Simulation summary

- trigonal ThFr₂I₆ (101̄0) (No. 164), thickness t = 14.5 Å: DFT (PBEsol) VBM depth below vacuum 5.5 eV